DFT results

Crystal & Symmetry & Case & Functional & Remark & Surface energy [J/m²] \\
\hline
(110) tetragonal MgC$_{2}$ surface & P4$_{2}$/mnm & 5.5 Å thick film & DFT (PBEsol) & - & 0.79 \\
(100) tetragonal PtAgCu$_{2}$ surface & I4/mmm & 8.0 Å thick film & DFT (PBEsol) & - & 1.68 \\
barium nickel trioxide & P63mc & (11-20) slab, d_slab = 8.4 Å & DFT (PBEsol) & - & 0.93 \\
(100) tetragonal NaBeP surface & P4/nmm & 11.2 Å thick film & vdW-DF3-opt1 & - & 0.70 \\
(10$\bar{1}$1) rhombohedral MgZrO$_{3}$ surface & R$\bar{3}$ & 8.8 Å thick film & HSE06 hybrid DFT & - & 1.44 \\
(100) monoclinic InGaTe$_{3}$ surface & C2 & 6.4 Å thick film & WC & doubtful: it includes the strain energy of another functional's geometry & 0.22 \\
(100) tetragonal InGa$_{2}$Al$_{2}$P$_{5}$ surface & I$\bar{4}$m2 & 3.9 Å thick film & PET-OMAD-S (machine-learned potential) & - & 0.73 \\
(001) monoclinic Sc$_{2}$CrC$_{2}$ surface & C2/m & 5.5 Å thick film & DFT (PBEsol) & - & 1.96 \\